DFT results

Compound & Symmetry & Case & Functional & Remark & Result \\
\hline
amorphous Al2O3 with 7.2 F per nm² & - & C atom (bonded to 3 H and Al; one of 2 alike) of intact adsorbed AlMe2Cl, coverage 0.90 per nm² & PBEsol ΔSCF on r2SCAN+rVV10 geometries & its lab check passed, but had no case like this; one small patch, and a learned potential made the glass; the surface is metastable, as it has a lower form; a bond of the surface opens & E$_{B}$(C 1s) (adsorbate-free surface E$_{vac}$ = 0, calibrated to one experimental line) 289.37 eV \\
Si-transfer step from adsorbed SiCH3 to the Ni(111) surface, SiCH3* → CH3* + Si* & - & - & harmonic transition-state theory on r2SCAN+rVV10//rev-vdW-DF2 & the same calculation in rev-vdW-DF2 missed its lab check on barriers & log10 of the forward rate constant in s⁻¹ at 200 °C -2.3; log10 of the forward rate constant in s⁻¹ at 300 °C 0.3; log10 of the forward rate constant in s⁻¹ at 400 °C 2.2; log10 of the reverse reaction rate per site in s⁻¹ at unit coverages and 300 °C 6.0 \\
cluster of 4 Cu atoms on a single layer of 1T-HfS$_{2}$ & - & most stable isomer not lying flat on the surface & r2SCAN+rVV10 & - & shortest Cu-Cu distance in the cluster 2.33 angstrom; shortest adsorbate–S(surface) distance 2.24 angstrom; Bader net charge on the supported cluster (positive = electron-deficient) 1.15 e; cluster-projected net spin moment, Hirshfeld scheme 0.0 μ_B; binding energy of the cluster to the surface, relative to the free cluster in the same frozen geometry (positive if bound) 4.98 eV \\
an interstitial O2 molecule in amorphous Ga2O3 & - & at a site beside a void where it rests at charge 0 as a triplet O2 molecule, with O bonded to no metal, and O bonded to no metal, Fermi level at the conduction band minimum, against O2 gas & r2SCAN meta-GGA & a learned potential made the glass; not checked against measurements, and a related check on crystals missed; without dispersion; one site in one model; in a larger cell the conduction band may take its electrons & energy required to form the defect in charge state -1 0.64 eV \\
cubic CoSi$_{2}$ & Fm$\bar{3}$m & Co$_\text{i}$ & PBEsol + dilute-defect thermodynamics & not checked against measurements & E$_{f}$,eff (low T, stoichiometric composition) 0.51 eV \\
clean p(2×2) Si(100) with tilted (buckled) surface dimers and adsorbed GeH$_{4}$ & - & coverage 0.85 per nm², reacted: split into GeH3 (on Si) and H (on Si), 1 Ge-H bond opened & RPBE-D3//r2SCAN+rVV10 & the same calculation in r2SCAN+rVV10 missed its lab check; other products may be lower & adsorption energy with surface reaction, referenced to the gas-phase molecule (exothermic negative) -1.81 eV \\
anatase TiO2 & I41/amd & Ce on Ti's site & HSE06 hybrid DFT & not checked against measurements & lowest stable defect charge state 0.00 e \\
InGaZnO$_{4}$ with an amorphous structure & - & Ga atom (neighbours O at 1.81, 1.84, 1.86 and 1.91 Å; nearest metal Zn at 3.10 Å; 2.97 Å from the defect) at interstitial H (charge 0; as H on metal; nearest metals Zn at 1.6 Å, In at 2.0 Å, Zn at 2.5 Å, Zn at 2.7 Å and Ga at 3.0 Å) & HSE06 on r2SCAN geometries & a learned potential made the glass; the structure isn't a minimum in HSE06; this form is never the stable one in HSE06 & integrated s spin density within the atom's PAW sphere -0.001 electrons; p spin population ρ$_{p}$ inside the atom's PAW sphere -0.002 electrons; d contribution to the atomic spin moment inside the PAW sphere 0.000 electrons \\
Ir(111) slab, initially bare, with Cl surface coverage of 11.8 atoms per square nanometre & - & reaction Cl(g) → Cl(surface), lateral cell area of 0.76 nm² & rev-vdW-DF2//r2SCAN+rVV10 & r2SCAN+rVV10 missed its lab check; a rebuilt layer, which a real surface needn't reach & mean energy change of the reaction on going from zero to this coverage -2.72 eV \\
a shorted capacitor of wurtzite AlN (0001) between B-ended ZrB2(0001) electrodes & - & 8 cation planes thick, AlB2-type ZrB2 strained to fit the film, abrupt single-domain model & r2SCAN+rVV10 & not checked against measurements & polarisation perpendicular to the film for its central atomic structure at E = 0, relative to the h-BN-like layered phase 138.4 μC cm⁻²; electric displacement D at the film center 141.8 μC cm⁻²; ε$_{zz}$ at the film center (relative to bulk at the same in-plane lattice) 0.1 %; bulk value of the average out-of-plane cation–anion polar shift 0.59 angstrom \\
gas-phase dissociative ionization e⁻ + Hf(iPr)Cl3 → HfCl3⁺ + iPr + 2 e⁻ & - & - & ωB97M-V//ωB97X-D3(BJ) & not checked against measurements & 0 K thermochemical limit for the reaction 10.82 eV \\
second intermediate in the aqueous oxidation of the Ge-Si bond of Ge(SiH3)2(OH)-SiH3 (a cluster model of SiGe) by HO2⁻ & - & 3 further explicit waters, etchant at 1 mol/L, multistep oxidation; at this point: with the bond broken and nothing in its place & B3LYP-D4/C-PCM & - & internuclear distance of the scissile Ge–Si bond to the leaving group 4.346 angstrom \\
hydroxylated monoclinic-phase HfO$_{2}$ ($\bar{1}$11), OH site density 2.3 per nm² terminal plus 2.3 per nm² bridging & - & reaction O-H* + HfI4 → O-HfI3* + HI (first ligand exchange), 1.31 nm² slab cell & rev-vdW-DF2//r2SCAN+rVV10 & r2SCAN+rVV10 missed its lab check on barriers; a higher saddle may lie on the way; a lower path may exist; other bonds change too & ΔE‡ (from the adsorbed state) 1.00 eV; energetic span of the reaction path, desorption included (largest rise from any state to a later one) 1.08 eV \\
S substituting for Si at the coincidence interface of tetragonal MoSi2(110) with β-Si3N4(0001) & - & 1 solute per 0.53 nm², 3:1 surface unit cell match, twist angle 29.9°, Si$_{3}$N$_{4}$ strain 3.1% and 2.8% & RPBE & the same calculation in r2SCAN missed its lab check; an idealized interface, with no sites tried inside the Si3N4; the fracture surfaces are metastable & ΔW$_{sep}$ per solute atom (Rice-Wang), solute on the MoSi$_{2}$ fracture surface, negative for embrittlement 0.25 eV \\
organosilicate glass (SiCOH) with two methyl groups to three Si (modelled as Si27C18O45H54) & - & one H2O molecule, at one cell's lowest site, centred 2.92 Å from the nearest atom of the undisturbed glass, closest contact H to O 2.07 Å & PBE0-D3(BJ) on r2SCAN+rVV10 geometries & not checked against measurements; the glass is a bond-switching model & E(host + dissolved gas) − E(host) − E(free gas) -0.39 eV \\
wz-GaN & - & (0001) film, equibiaxial strain -2%, lowest known unconstrained path from this search for polarization switching in 48 f.u. & r2SCAN meta-GGA & not checked against measurements & activation barrier for ferroelectric switching 133.8 meV per formula unit \\
gaseous ReMe4⁻ & - & singlet, anion of: tetramethylrhenium & ωB97X-D3(BJ) & - & E$_{ZPE}$ 3.769 eV \\
cubic AlNi$_{3}$ & Pm$\bar{3}$m & O bound to the Ni vacancy, O in 4-fold Ni coordination & r2SCAN+rVV10 on rescaled r2SCAN geometries & not checked against measurements; run without spin, though r2SCAN would give the crystal moments & binding energy E$_{b}$ between the vacancy and the O interstitial (zero-point vibrations omitted, positive if binding is favourable) 1.30 eV; O–vacancy binding energy (relative to interstitial O, positive for attraction, with r2SCAN ZPE correction) 1.31 eV \\
wurtzite Al0.75Sc0.25N with Si on 6.25% of the cation sites and compensating vacancies on 2.08% of the cation sites & - & (0001) film at 0% biaxial strain, one quasi-random Al32Sc12Si3N48 cell & DFT-LDA & the same calculation in r2SCAN+rVV10 missed its lab check & electronic dielectric constant in the basal plane 5.16; ε$_{zz}$^∞ (z ∥ c) 5.43 \\
amorphous gallium zinc oxide with an atomic Ga:Zn ratio of 2:1 & - & Ga atom (bonded to 4 O; 3.87 Å from the defect) at interstitial H (charge -1; as a hydroxyl; nearest metals Ga at 2.5 Å, Ga at 2.5 Å, Zn at 2.9 Å, Ga at 3.0 Å and Ga at 3.2 Å) & HSE06 on r2SCAN geometries & such values missed their lab check; a learned potential made the glass; metals trap two of the electrons, and in HSE06 such forms are almost never as stable as charge +1; includes a lasting rearrangement of the glass & ⁷¹Ga quadrupole coupling C_Q (eQV_zz/h) 17.0 MHz \\
Hf(NEt2)4 adsorbed on hydroxylated monoclinic ZrO2(-111), with 4.5 bridging OH per nm² & - & not dissociated, surface concentration 0.56E14 cm-2 & rev-vdW-DF2//r2SCAN+rVV10 & not checked against measurements; at best metastable, as a reacted form is lower in r2SCAN+rVV10 & energy of adsorption, negative when adsorption is favorable -1.24 eV \\
N dangling bond (backed by two Si and one Ga) near the interface of Si$_{3}$N$_{4}$ on the polar faces of Al$_{0.25}$Ga$_{0.75}$N & - & 1.5 Å into the amorphous Si3N4 from interface 1, the metal face, (0001), of Al0.25Ga0.75N against Si3N4, total charge 0, reaction: N• + H2 → N-H + H & r2SCAN+rVV10 + transition-state theory with a kT/h prefactor & one path at one site in one model; the released atom ends up bonded, not free; more than one step, with one saddle converged; not checked against measurements & log10(k$_{rev}$/s⁻¹) with zero-point energy correction at 125 °C -13.1; log10(k$_{rev}$/s⁻¹) with zero-point energy correction at 400 °C -2.2 \\
gaseous AlF(OH) & - & name: fluoro(hydroxo)aluminium & ωB97X-D3(BJ) & - & harmonic vibrational wavenumber (mode 1 of 6, in increasing order) 234 cm^-1; harmonic vibrational wavenumber (mode 2 of 6, in increasing order) 329 cm^-1; harmonic vibrational wavenumber (mode 3 of 6, in increasing order) 602 cm^-1; harmonic vibrational wavenumber (mode 4 of 6, in increasing order) 756 cm^-1; harmonic vibrational wavenumber (mode 5 of 6, in increasing order) 904 cm^-1; harmonic vibrational wavenumber (mode 6 of 6, in increasing order) 3957 cm^-1 \\
reaction Rh(cod)(Cp)* + O* → Rh(cod)* + cyclo[CH(O)CHCHCHCH]* on Rh(111) & - & cod: 1,5-cyclooctadiene & RPBE//rev-vdW-DF2 & this method puts whole depositions too far uphill & Δ$_{r}$E for separately adsorbed species -0.49 eV \\
nitrogen-containing SiO$_{2}$ on the (001) surface of silicon & - & Si dangling bond (backed by three O) (charge +1; 5.6 Å into the amorphous SiO2 from the interface; nearest its centre are Si at 0.0 Å, O at 1.6 Å and O at 1.6 Å) in a stack & PBEsol on HSE06 geometries & atoms' shifts narrowly missed their lab check; one small model of the interface & defect-induced initial-state Si 2p core-level shift for one atom 0.0 Å from the defect center 3.03 eV; defect-induced O 1s core-level binding energy shift (initial-state approximation, mean of 3 atoms at 1.6 Å from the defect centre) 2.25 eV; defect-induced initial-state Si 2p core-level shift for one atom 3.0 Å from the defect center 1.10 eV; defect-induced initial-state O 1s core-level shift for one atom 3.0 Å from the defect center 0.87 eV; defect-induced Si 2p core-level binding energy shift (initial-state approximation, mean of 2 atoms at 3.2 Å from the defect centre) 1.12 eV; defect-induced chemical shift of the oxygen 1s binding energy (initial state, one atom, lower-valued of 2 environments at 3.7 Å from the defect centre) 0.64 eV \\
metathesis reaction HfI$_{4}$ + Si$_{2}$H$_{6}$ → HfHI$_{3}$ + SiH$_{3}$SiH$_{2}$I in the gas phase & - & - & PW6B95-D3(BJ)//ωB97X-D3(BJ) & not checked against measurements & molar reaction enthalpy Δ$_{r}$H at T = 298 K 114.6 kJ/mol \\
the gas-phase dissociation Ta(NtBu)(NEt2)3⁻ → Ta(NEt2)3 + NtBu⁻ & - & - & ωB97M-V//ωB97X-D3(BJ) & not checked against measurements; the ion is at best metastable & dissociation energy (T = 0 K) 5.64 eV \\
the gas-phase reaction Rh(CH2CHCHCH2)Cp → RhCp + CH2CHCHCH2 & - & - & r2SCAN+rVV10//PBE0-D3(BJ) & not checked against measurements & enthalpy change for the reaction at 298 K 354.4 kJ/mol \\
solid CoCl$_{2}$ & R-3m & etch reaction CoCl2(s) + CO(g) → CoCl2(CO)(g) & rev-vdW-DF2//r2SCAN+rVV10 & only r2SCAN+rVV10 has a lab check's verdict; another spin state is close in energy & overall reaction energy per removed atom 0.69 eV \\
Al(CH$_{3}$)$_{3}$(a) + MoO$_{2}$Br$_{2}$(a) → Al(CH$_{3}$)$_{3}$Br(a) + MoO$_{2}$Br(a) on a Mo(111) surface & - & - & rev-vdW-DF2 & this method missed its lab check; close to its periodic image, so may depend on the cell's size; a much lower path may exist; only an estimate, as no saddle converged; further bonds break past the saddle & barrier height from the separately adsorbed reactants 2.49 eV \\
amorphous In-Ga-Zn oxide (In:Ga:Zn = 5:1:6) & - & O atom (bonded to 2 In, 1 Ga and 1 Zn; 3.27 Å from the defect) at an O vacancy holding one H (charge +1; as H on metal; the missing O was bonded to 4 In; nearest metals In at 1.9 Å, In at 2.3 Å, In at 2.3 Å, In at 2.4 Å and In at 3.8 Å) & HSE06 on r2SCAN geometries & such values missed their lab check; a learned potential made the glass; the sign means little, as η is near 1 & electric quadrupole coupling constant C_Q of the O-17 nucleus 2.59 MHz \\
orthorhombic Bi$_{3}$Rh & Pnma & r²SCAN geometry, b < a < c setting & LAK + Boltzmann transport with a constant relaxation time & the same calculation in r2SCAN missed its lab check on Hall coefficients for a constant mean free path; without dispersion, so weakly bound layers or chains may lie too far apart; the mean Hall coefficient's sign depends on the scattering that is assumed; so anisotropic that a polycrystal's value can lie far from the mean & weak-field ordinary Hall coefficient at 295 K with the magnetic field along the a axis -3.25 ×10⁻¹⁰ m³/C; ordinary low-field Hall coefficient R$_{H}$ for B ∥ b at 295 K (negative for electrons) -0.618 ×10⁻¹⁰ m³/C; ordinary weak-field Hall coefficient at 295 K with the field along the c axis (negative for electron-like carriers) 1.23 ×10⁻¹⁰ m³/C; direction-averaged ordinary low-field Hall coefficient R$_{H}$ at 295 K (negative for electrons) -0.879 ×10⁻¹⁰ m³/C \\